Calculated properties

At the r2SCAN+rVV10 level, orthorhombic CsPbBr3(010) deposited on Co3O4(100) shows a work of separation (WoS) of 0.91 J/m^2, a shortest distance across the interface of 2.39 angstrom and an interface dipole Δ of 0.85 eV.